First-principles data

## F-Si(111) surface with each top Si atom singly terminated, etch step (*Si)SiF3 + HCl(g) → *SiH + SiClF3(g) (HCl breaking the last Si-Si back bond; once the site has reacted with 2 F2), 1.15 nm² surface cell
r²SCAN+rVV10 results
remark: an adsorbed atom starts beneath the surface; its k-points omit Γ, so the gap may be too wide; may include the relief of strain in an etched pit; other bonds change too; the product probably lies well above its usual form
calculated gap of the thin slab with its surface states (after the step, with any gaseous product gone): 1.51 eV

## bare rutile SnO2(110), ordered monolayer of the thiol C12H26S (R-SH → RS* + H*, R = dodecyl, H* on a surface anion), 2.33 molecules/nm², 1 per cell
BEEF-vdW on rev-vdW-DF2 geometries results
remark: not checked against measurements; sensitive to the slab's thickness
reaction energy per molecule (from the uncoated surface and the gas, negative if favourable): -2.32 eV